| formula | space group | system | method | result |
|---|---|---|---|---|
| ThAgPO | P4/nmm | CB electrons | HSE06 + spin-orbit coupling | Seebeck coefficient at 600 K and a carrier concentration of 1e+18 cm⁻³ -268 μV/K; Seebeck coefficient at 600 K and a carrier concentration of 1e+19 cm⁻³ -202 μV/K; Seebeck coefficient at 600 K and a carrier concentration of 1e+20 cm⁻³ -72 μV/K |
| ScSbSe3 | P21/m | at 600 K | r²SCAN+rVV10 | median mean free path Λ of thermal energy carriers 29 nm; thermal-conductivity-weighted median phonon group velocity 2.0 km/s; τ<sub>median</sub> of heat-conducting phonons 14 ps |